First-principles data

Within rev-vdW-DF2, Mo(PhEt)2 adsorbed on Mo(110) precovered with 4.6 O per nm² (1.75 nm² cell, PhEt: ethylbenzene) is found to have a shortest C-Mo distance (adsorbate C, surface Mo) of 2.26 Å, a shortest H-Mo distance (adsorbate H, surface Mo) of 2.17 Å, a longest intra-adsorbate C-C bond length of 1.53 Å and a maximum Mo-C bond length within the adsorbate of 2.43 Å.